Computed values

With r2SCAN+rVV10, we obtain for CeLa3Tl4Se8 (R-3m, no. 166) a ΔHf of -1.63 eV per atom.
With r2SCAN+rVV10, we obtain for La7SnCl12 (R-3) a ΔHf of -2.34 eV per atom.
Calculations on Cr3C (Cmcm, no. 63) with r2SCAN meta-GGA yield a ΔHf of 0.11 eV per atom.
With r2SCAN meta-GGA, we obtain for Y4SiSe2S (P2/m, no. 10) a ΔHf of -1.88 eV per atom.
With r2SCAN meta-GGA, we obtain for ReEuN3 (C2/c, no. 15) a ΔHf of -0.74 eV per atom.
With r2SCAN+rVV10, we obtain for Pa2O3Br4 (C2/m, no. 12) a ΔHf of -2.67 eV per atom.
Calculations on Pd3P2Se6S2 (P-3m1, no. 164) with r2SCAN+rVV10 yield a ΔHf of -0.29 eV per atom.
Calculations on CeNaK2F8 (I-4m2, no. 119) with r2SCAN meta-GGA yield a ΔHf of -3.16 eV per atom.
With r2SCAN meta-GGA, we obtain for Bi2RhCa8 (C2/m, no. 12) a ΔHf of -0.52 eV per atom.
Calculations on Cs4HTeBr (I4mm, no. 107) with r2SCAN+rVV10 yield a ΔHf of -1.18 eV per atom.
With r2SCAN+rVV10, we obtain for TiCoK2S4 (Fddd, no. 70) a ΔHf of -1.31 eV per atom.
Calculations on Cu4MgAs2 (P4_2/mnm, no. 136) with r2SCAN meta-GGA yield a ΔHf of -0.14 eV per atom.
Calculations on Zn4CuCa2Si3 (P-4m2, no. 115) with r2SCAN meta-GGA yield a ΔHf of -0.32 eV per atom.
Calculations on Zn3Tl2Cl8 (C2/m, no. 12) with r2SCAN+rVV10 yield a ΔHf of -1.32 eV per atom.
Calculations on SnMgCa (Pnma, no. 62) with r2SCAN meta-GGA yield a ΔHf of -0.65 eV per atom.
With r2SCAN meta-GGA, we obtain for SnIn3Mg4 (Pmma, no. 51) a ΔHf of -0.11 eV per atom.
With r2SCAN meta-GGA, we obtain for RhSc8 (I4/mmm, no. 139) a ΔHf of -0.14 eV per atom.
Calculations on Y4PdC2 (Cmcm) with r2SCAN meta-GGA yield a ΔHf of -0.49 eV per atom.
With r2SCAN meta-GGA, we obtain for B6As (R-3m, no. 166) a ΔHf of -0.21 eV per atom.
With r2SCAN meta-GGA, we obtain for Au6Pt2Mn (C2/m, no. 12) a ΔHf of -0.14 eV per atom.
With r2SCAN meta-GGA, we obtain for RuPt (R-3m) a ΔHf of -0.01 eV per atom.
Calculations on AmFr2Cl6 (I4/mmm, no. 139) with r2SCAN+rVV10 yield a ΔHf of -2.19 eV per atom.
Calculations on Co2FeCr (P4/mmm, no. 123) with r2SCAN meta-GGA yield a ΔHf of 0.09 eV per atom.
Calculations on Sr2SiSe2S2 (P2_1/m, no. 11) with r2SCAN+rVV10 yield a ΔHf of -1.70 eV per atom.